Compound & Case & Theory & Remark & ²⁷Al isotropic hyperfine coupling constant [MHz] & ²⁷Al dipolar hyperfine coupling b (A∥ = a_iso + 2b) [MHz] \\
\hline
wurtzite AlN & Al-site vacancy (VAl), charge 0, spin 3/2, about C3v symmetry, nucleus: Al with 4 N at 1.86 to 1.89 Å, 1.86 Å from the atom with the most spin, mean of 6 alike & HSE06 & the isotropic part lacks core polarization & -8.39 & 0.39 \\
α-Al2O3 & vacancy–C defect pair (VAl–CAl), charge +2, spin 2, about C1 symmetry, nucleus: Al with 6 O at 1.89 to 1.94 Å, part of the defect, 3.69 Å from the atom with the most spin & r²SCAN on HSE06 geometries & the ground state is unsure; the isotropic part lacks core polarization & -0.28 & 0.17 \\